When a Ni-for-Ti substitution in anatase (TiO2) (Q = +1, S = 1/2, point group ~Cs) is calculated with PBEsol on HSE06 geometries (remark: a lower, rearranged state exists), the net spin on all the Ni atoms is 0.08 electrons, the net spin on all the O atoms is 0.95 electrons and the net spin on all the Ti atoms is -0.03 electrons.